Q: What does r2SCAN give for C replacing O adjacent to La replacing Zr in HfZrO4 (Pc) (polar orthorhombic phase, alternating Hf/Zr (001) layers, charge state -1, O site coordinated by 2 Hf (2.13–2.25 Å) and 2 Zr (2.13–2.26 Å)) (remark: such values missed their lab check)?
A: The initial-state O 1s core-level shift ΔEB with respect to the perfect crystal for the atom at 3.1 Å from the defect centre is -0.29 eV, the oxygen 1s initial-state core-level shift (CLS) in binding energy with respect to the pristine crystal, for the one atom with the lower value among 2 inequivalent types 3.2 Å from the center of the defect is -0.55 eV, the initial-state chemical shift of the oxygen 1s binding energy, referenced to the perfect lattice, for the atom with the higher value of 2 distinct kinds lying 3.2 Å from the centre of the defect is -0.37 eV, the initial-state O 1s core-level shift ΔEB with respect to the perfect crystal for the atom at 3.3 Å from the defect centre is -0.21 eV and the initial-state O 1s core-level shift ΔEB with respect to the perfect crystal for the atom at 3.7 Å from the defect centre is -0.37 eV.

Q: What does r2SCAN give for Mg replacing Sc adjacent to an O vacancy in cubic Sc2O3 (charge state -1, at the Sc site with 6 O neighbors at 2.12 Å) (remark: such values missed their lab check)?
A: The O 1s binding-energy shift from the defect-free crystal in the initial-state approximation (average of 2 atoms 2.2 Å from the defect center) is -0.45 eV, the O 1s binding-energy shift from the defect-free crystal in the initial-state approximation (average of 2 atoms 2.5 Å from the defect center) is -0.53 eV, the oxygen 1s initial-state core-level shift (CLS) in binding energy with respect to the pristine crystal, for the one atom with the lower value among 2 inequivalent types 3.2 Å from the center of the defect is -0.53 eV, the initial-state chemical shift of the oxygen 1s binding energy, referenced to the perfect lattice, for the atom with the higher value of 2 distinct kinds lying 3.2 Å from the centre of the defect is -0.15 eV, the initial-state O 1s core-level shift ΔEB with respect to the perfect crystal for the atom at 3.3 Å from the defect centre is -0.20 eV and the initial-state O 1s core-level shift ΔEB with respect to the perfect crystal for the atom at 3.4 Å from the defect centre is -0.20 eV.